O-vacancy defect close to the Al2O3-on-InAs(001) interface (InAs termination: In), 1.1 Å into the amorphous Al2O3 from interface 2, the lower cation-terminated (001) face of InAs against Al2O3, at a site bonded to 2 Al + 1 In; TASK (remark: one site in one model; a metastable level in HSE06; not converged with the cell's size; the same calculation in HSE06 missed its lab check); energy of the +1/0 transition level relative to the valence-band edge of InAs: 0.42 eV
In on As's site near the interface of HfO2 on In-terminated InAs(001), 5.0 Å into the InAs from interface 2, the lower cation-terminated (001) face of InAs against HfO2, at a site bonded to 4 In; r2SCAN meta-GGA (remark: one site in one model; one charge is only metastable; includes a wider rearrangement of the stack; the same calculation in HSE06 missed its lab check); energy of the +3/+2 transition level relative to the valence-band edge of InAs: -0.48 eV